At the DFT-PBEsol level, GaCr3Mn2S8 (space group R-3m, no. 166) shows a lattice constant a of 6.985 Å and a lattice constant c of 17.36 Å.
At the DFT-PBEsol level, Cd2Ag4Si2SeSTe6 (space group P1, no. 1) shows a formation energy of -0.17 eV per atom.
According to DFT-HSE06, a silicon atom occupying a phosphorus lattice site (Si_P) (8-fold site) in Cd2Sr3P4 (space group C2/m, no. 12) (1 in every 16 substituted) has a computed gap between filled and empty levels of 0.000 eV.
According to DD-RSH-CAM, neutral molybdenum on the hafnium site (Mo_Hf) in MoHfO4 (space group I41/amd, no. 141) (24-atom simulation cell) has a computed widest gap near the Fermi level of 3.749 eV, a computed gap between filled and empty levels of 3.749 eV, a net spin moment of the cell of 10 μB and a largest spin moment on one atom of 1.501 μB.
At the DFT-r2SCAN level, Fe substituting for Nb (site 2 of 2) in NbIr (space group Pmma) (1 in 12) shows a lattice constant a of 13.66 Å, a lattice constant b of 2.849 Å, a lattice constant c of 4.828 Å, a mean distance from the doped site to its 12 nearest neighbours of 2.778 Å and a change in volume per atom of -1.323 %.
According to DFT-r2SCAN, a zinc atom occupying an indium lattice site (Zn_In) in InAg3 (space group P63/mmc, no. 194) (1 in every 6 substituted) has a density of states within about 0.4 eV of the Fermi level of 0.300 states/eV per atom.
According to DFT-r2SCAN, the (11-20) surface of MgCuAs (space group P63mc) (4.1 Å film) has a surface energy of 0.95 J/m².
At the DFT-PBEsol level, a nickel atom occupying a cobalt lattice site (Ni_Co) in CoFeB2 (space group Amm2, no. 38) ((100) biaxial strain ε∥ = +2% (ordered-cell indexing), 25% Ni) shows a lattice constant a of 2.942 Å, a lattice constant b of 2.887 Å, a lattice constant c of 7.401 Å, a mean distance from the doped site to its 7 nearest neighbours of 2.149 Å and a change in volume per atom of 0.177 %.